HSE06 hybrid DFT predicts that Ti4Rh4AsP3 [P-43m] has a θ_D from elastic constants of 425.1 K. DFT (PBEsol) predicts that YLa2Mg [No. 99] has a θ_D from elastic constants of 211.4 K. r2SCAN meta-GGA gives Ta2Zr4C5 [No. 12] a θ_D from elastic constants of 586.4 K. DFT (PBEsol) predicts that BaSI [C2/m] has a θ_D from elastic constants of 149.7 K. DFT (PBEsol) predicts that LaAuCu2 [R3m] has a θ_D from elastic constants of 217.8 K. DFT (PBEsol) predicts that Si3CSn2 [No. 8] has a θ_D from elastic constants of 406.3 K. DFT (PBEsol) gives Pd2Pt4V [No. 12] a θ_D from elastic constants of 327.2 K. DFT (PBEsol) predicts that Bi3Pt2Mg8 [No. 65] has a θ_D from elastic constants of 208.8 K.